Simulation summary

Q: What does LDA give for In$_2$CS in I$\bar{4}$2d?
A: The hole effective mass m$_h$* harmonically averaged over directions is 0.193 m_e.